Simulation summary

BaCaPtAs2 [Cmc21]
functional: r²SCAN
volume: 26 Å³/atom

KP3I4 [P-1]
functional: r2SCAN+rVV10
shear elastic modulus: 5 GPa
Young's modulus: 12 GPa